When As2 La1 Pd2 (space group I4/mmm) ((001) in-plane biaxial strain of +4.5%, no out-of-plane cell relaxation) is calculated with DFT-r2SCAN, the density of states within about 0.2 eV of the Fermi level is 0.335 states/eV per atom, the energy relative to the unstrained cell is 51.75 meV/atom and the mean in-plane stress, positive in tension is 8.463 GPa. When Hf1 O4 Zr1 (space group P$\bar{4}$m2) is calculated with DFT-PBE, the volume is 11.4 Å³/atom. We ran DFT-PBEsol on cubic CsGeI$_{3}$ (remark: without LO-TO splitting) and found that its highest zone-center phonon frequency is 73 cm-1. We ran PET-MAD-S 1.6 (machine-learned potential) on In4N3F3 (space group C2) and found that its lowest optical phonon at the zone centre (negative if imaginary) is 101.7 cm⁻¹. We ran DFT-PBE on Pb6S5Se (space group P-3m1) (+3% biaxial strain in the (0001) plane) and found that its lattice constant a is 4.400 Å, its lattice constant c is 20.31 Å, its density is 7.229 g/cm³, its mean distance to the nearest neighbour is 3.046 Å, its shortest distance from Se to its first shell of neighbours is 3.115 Å and its longest distance from Se to its first shell of neighbours is 3.115 Å. When Hf1 S1 Se1 (space group P$\bar{6}$m2) is calculated with PBE+D3(BJ), the formation energy is -1.31 eV/atom. When Al2 Ga1 N4 Sc1 (space group P3m1) is calculated with DFT-PBEsol, the lattice constant a is 3.216 Å, the lattice constant c is 10.37 Å, the density is 4.019 g/cm³, the mean distance to the nearest neighbour is 1.932 Å, the shortest distance from Sc to its first shell of neighbours is 2.006 Å and the longest distance from Sc to its first shell of neighbours is 2.141 Å. When tetragonal PbVO$_{3}$ (antiferromagnetic order between adjacent (100) planes) is calculated with PBE+D3(BJ), the largest spin moment on one atom is 0.908 μB. We ran DFT-HSE06 on a two-dimensional crystal of S4 Sn1 Zr1 and found that its electron affinity is 5.99 eV. We ran GW (G₀W₀@PBE) on Al4 As3 P1 (space group P$\bar{4}$3m) (+1% axial strain in the [001] direction) and found that its calculated band gap is 1.85 eV. When Mg3 S3 Se1 Zn1 (space group Pmm2) ((001) in-plane biaxial strain of -3%) is calculated with DFT-PBE (remark: doubtful), the hole mass (harmonic mean over directions) is 0.818 m_e. When As2 Ni2 Sr1 (space group I4/mmm) ((001) in-plane biaxial strain of -2.4%) is calculated with DFT-PBE, the density of states within about 0.2 eV of the Fermi level is 0.733 states/eV per atom, the energy relative to the unstrained cell is 7.165 meV/atom and the mean in-plane stress, positive in tension is -2.157 GPa. When C5 Si3 Sn2 (space group Cm) (under uniaxial strain of +2.4% in the [010] direction, other dimensions fixed) is calculated with MACE-MPA-0 (machine-learned potential), the energy relative to the unstrained cell is 7.304 meV/atom and the uniaxial stress, positive in tension is 7.537 GPa. We ran PBE+D3(BJ) on Ga1 In1 Se2 (space group P3m1) ((0001) in-plane biaxial strain of +0.75%) and found that its volume is 27.1 Å³/atom. We ran DFT-PBE on Hf1 O4 V1 (space group I$\bar{4}$m2) (at the lattice parameters of TiVO$_{4}$) and found that its density of states within about 0.2 eV of the Fermi level is 0.473 states/eV per atom, its spin polarisation near the Fermi level is 89.83 % and its largest spin moment on one atom is 0.948 μB. When In1 Sn1 (space group Pm$\bar{3}$m) is calculated with WC, the density of states within about 0.2 eV of the Fermi level is 0.549 states/eV per atom and the mean Fermi velocity is 12.60 10⁵ m/s. When MoCr3O8 (space group Cmmm) (at 1.5 GPa) is calculated with DFT-PBE, the volume is 10.2 Å³/atom. We ran DFT-PBEsol on C14 HfAl2 (space group P63/mmc) (+2% biaxial strain in the (0001) plane) (remark: doubtful: the average over energy may be far from the value at the Fermi level itself, and can even change the other way) and found that its density of states within about 0.4 eV of the Fermi level is 0.394 states/eV per atom. When O4 Pb1 Ru1 (space group Cmmm) (under 12 GPa) is calculated with DFT-PBE, the longest distance from Pb to its first shell of neighbours is 2.163 Å and the change in volume is -7.293 %. When TiBiFe2O6 (space group R3) (-0.8% uniaxial strain along [0001]) is calculated with PBE+U, the net magnetic moment is 0.10 μB/atom. When Ni9Pt2Mn (space group P4/mmm) is calculated with DFT (LDA) (remark: doubtful: it includes the strain energy of another functional's geometry), the formation energy is 0.01 eV/atom. When t-ZrO$_{2}$ (+2.4% axial strain in the [110] direction) is calculated with DFT (LDA), the mean electron effective mass is 0.71 m_e. We ran PET-OMAD-S (machine-learned potential) on YMo4N5 (space group P4/mmm) and found that its bulk modulus is 127 GPa. When Sc3InAlN5 (space group Imm2) (-0.75% biaxial strain in the (001) plane) is calculated with DFT-PBE, the energy relative to the unstrained cell is 1.870 meV/atom and the mean in-plane stress, positive in tension is -3.364 GPa.